Task: estimate the HSE06 on r2SCAN geometries result for Mn on Al's site at the intrinsic stacking fault on (111) in AlSb [F-43m] (charge -1) (remark: not checked against measurements).
Answer: dopant segregation energy at the site closest to the fault plane, taken from the side of the polar fault with the lower dopant energy, negative values meaning segregation is favored -0.017 eV and minimum segregation energy over sites near the planar fault, for the side of the polar fault on which the defect has the lower energy, negative if bound to the fault -0.018 eV